{"formula": "the sublimation 2 ZnCl2(s) → Zn2Cl4(g)", "case": "framework structure, space group I-42d, 2 formula units per primitive cell", "xc": "rev-vdW-DF2", "remark": "this method missed its lab check on differences between like compounds; this functional's sublimation energies depend on the pseudopotentials", "static sublimation energy without vibrational contributions [kJ mol⁻¹]": 190.2, "sublimation enthalpy ΔH_sub at 298 K [kJ mol⁻¹]": 185.3}
{"formula": "bare (111) face of copper", "case": "reaction HfCp2Cl2 → Hf(C5H5)2Cl* + Cl* (HfCp2Cl2 = dichlorobis(cyclopentadienyl)hafnium) at a full inhibitor layer of acetic acid (bound by AcOH → C2H3O2* + ½ H2; 6.7 per nm²), less one molecule per cell,, 1.48 nm² surface unit cell, gas-phase pressure of 10 Pa", "xc": "transition-state theory on optB88-vdW//r2SCAN+rVV10", "remark": "not checked against measurements; the inhibitors move aside, over an unknown barrier; with estimated vibrations", "lg(k/s⁻¹) for the reaction starting from the adsorbed state, 250 °C": -3.6}
{"formula": "indium gallium zinc oxide (ZnInGaO4)", "sg": "R3m", "case": "Mg atom occupying a Ga lattice site", "xc": "DD-RSH-CAM", "remark": "a lower state may be missing; a further charge may be stable; this method missed its lab check", "minimum stable charge state [e]": -1}
{"formula": "aqueous cleavage of the Si-N bond of Si(OPO(OH)2)(OH)2-NHSiH3 (a cluster model of nitride in phosphoric acid) by water (helped by H3PO4)", "case": "1 M etchant, 3 more waters treated explicitly, associative channel", "xc": "ωB97M-V/SMD//B3LYP-D4", "remark": "this method missed its lab check; in ωB97M-V/SMD it lies below a neighboring minimum, so is no barrier from that side", "relative Gibbs energy of TS2 (hydrogen transfer, 25 °C, separated reactants as zero) [kJ mol⁻¹]": -5.4}
{"formula": "transition state of the gas-phase reaction SiCl3(CH2CH2CH3) + cyclo[NHSiH2NHSiH2] → SiCl2(CH2CH2CH3)(cyclo[NSiH2NHSiH2]) + HCl", "case": "singlet path; second reactant: a molecular model of a silazane ring of two Si; surface modeled: silicon nitride", "xc": "ωB97X-D3(BJ)", "H···Cl separation in the nascent bond [Å]": 1.86, "H–Cl Mayer bond order (forming bond)": 0.31}
{"formula": "amorphous SiO2 (low density)", "case": "one He atom, site of lowest insertion energy in one supercell, nearest atom of the unperturbed glass 3.17 Å from its center, tightest contact He–O 3.17 Å", "xc": "rev-vdW-DF2 on r2SCAN+rVV10 geometries", "remark": "not checked against measurements; the glass is a bond-switching model", "E_sol (vs. free gas, < 0 if bound) [eV]": -0.05}
{"formula": "a-InZnO (In:Zn = 1:5)", "case": "O atom (bonded to 4 Zn; 3.43 Å from the defect) (the higher in coupling of 2 such) at an O vacancy (charge +2; the missing O was bonded to 4 Zn; nearest metals Zn at 1.9 Å, Zn at 2.0 Å, Zn at 2.1 Å, Zn at 2.5 Å and Zn at 2.9 Å)", "xc": "HSE06 on r2SCAN geometries", "remark": "such values missed their lab check; a learned potential made the glass", "electric quadrupole coupling constant C_Q of the O-17 nucleus [MHz]": -1.34}
{"formula": "K2Cu5Te5", "sg": "Cmcm", "case": "r2SCAN-relaxed structure, a < b < c", "xc": "r2SCAN with spin–orbit coupling + Boltzmann transport with a constant relaxation time", "remark": "the same calculation in r2SCAN missed its lab check on Hall coefficients for a constant mean free path; without dispersion, so weakly bound layers or chains may lie too far apart; a component's sign depends on the scattering that is assumed; may not be converged; so anisotropic that a polycrystal's value can lie far from the mean; numerically unsure, as it hardly conducts in one direction", "ordinary R_H at 295 K (H ∥ a, low-field limit, negative if electron-like) [×10⁻¹⁰ m³/C]": -116, "ordinary R_H (B ∥ b, B → 0, 295 K) [×10⁻¹⁰ m³/C]": 26.6, "ordinary Hall resistivity per unit field ρ_H/B at 295 K for weak B along c (negative for electron-like conduction) [×10⁻¹⁰ m³/C]": 3.71, "295 K ordinary Hall coeff. (low field, avg. over directions, − for electrons, + for holes) [×10⁻¹⁰ m³/C]": -28.6}
{"formula": "θ-CuAl2", "sg": "I4/mcm", "case": "Fe on Cu's site", "xc": "DFT-PBEsol", "remark": "not checked against measurements", "minimum principal component of the elastic dipole tensor (positive = expansive) [eV]": -3.9, "P_2, elastic dipole tensor eigenvalue with P_1 ≤ P_2 ≤ P_3 (positive for expansion) [eV]": -1.3, "maximum eigenvalue of the elastic dipole tensor P_ij (positive = expansive) [eV]": -1.3}
{"formula": "amorphous In-Zn oxide (In:Zn = 1:1)", "case": "O atom (bonded to 1 In and 3 Zn; 2.61 Å from the defect) at an O vacancy holding one H (charge -1; as H on metal; the missing O was bonded to 4 In; nearest metals In at 1.9 Å, In at 2.1 Å, In at 2.3 Å, In at 2.6 Å and Zn at 3.1 Å)", "xc": "DFT-r2SCAN", "remark": "such values missed their lab check; a learned potential made the glass; it may ionize in a larger cell; metals trap two of the electrons, and in HSE06 such forms are almost never as stable as charge +1; the sign means little, as η is near 1", "electric quadrupole coupling constant C_Q of the O-17 nucleus [MHz]": -2.04, "EFG tensor asymmetry": 0.97}
{"formula": "wurtzite Al0.67Sc0.33N with Y on 8.33% of the cation sites", "case": "(0001) film at +2% biaxial strain, one quasi-random Al28Sc16Y4N48 cell", "xc": "DFT (LDA)", "remark": "not checked against measurements", "a-axis lattice constant [Å]": 3.376, "c-axis length [Å]": 4.757}
{"formula": "4H-silicon carbide", "case": "Zn atom occupying a Si lattice site, site 2b, first coordination shell 4 × C, average site–C distance 1.89 Å", "xc": "DD-RSH-CAM", "remark": "a charge may not be stable", "FWHM at room temperature of the luminescence from electron capture by a centre of charge -1 [eV]": 0.41}
{"formula": "aqueous conversion of [TiOF(OH)3]²⁻ (distorted square pyramidal, singlet) to [TiF(OH)5]²⁻ (octahedral, singlet)", "case": "liquid water as the balancing species", "xc": "LC-ωPBE-D3(BJ)/SMD//B3LYP-D4 with no outer waters", "remark": "not checked against measurements", "Gibbs energy change under standard-state conditions at 25 °C [kJ mol⁻¹]": 31.1}
{"formula": "clean Si0.75Ge0.25(001)-2×1", "case": "band of the umbrella of SiH3 bonded to Si (one mode per cell) at the reacting site after the step SiH4(g) → SiH3* + H* (at the two atoms of one dimer (bare Si and bare Si)), 2.4 nm² cell", "xc": "DFT-PBEsol", "remark": "the product may have lower forms", "ω_harm [cm⁻¹]": 805}
{"formula": "one Br atom on free-standing monolayer h-BN with a four-atom hole (one N and its three neighbours) whose 6 rim atoms are replaced by O", "case": "translocation transition state", "xc": "r2SCAN+rVV10", "remark": "within the noise", "harmonic wavenumber of the guest with the sheet held still (3rd highest mode, negative if imaginary) [cm-1]": -80}
{"formula": "bare (110) face of tungsten", "case": "reaction PhPO3H2 → C6H6O3P* + H* (by O-H scission; PhPO3H2 = phenylphosphonic acid), 1.13 nm² surface unit cell, gas-phase pressure of 10 Pa", "xc": "transition-state theory on rev-vdW-DF2//r2SCAN+rVV10", "remark": "this method missed its lab check on sticking probabilities", "log10 of the net turnover frequency in s⁻¹ at 150 °C, neglecting competing reactions": 4.3, "log10 of the net turnover frequency in s⁻¹ at 250 °C, neglecting competing reactions": 4.3, "log10 of the net turnover frequency in s⁻¹ at 350 °C, neglecting competing reactions": 4.2, "log10 of the net turnover frequency in s⁻¹ at 450 °C, neglecting competing reactions": 4.2}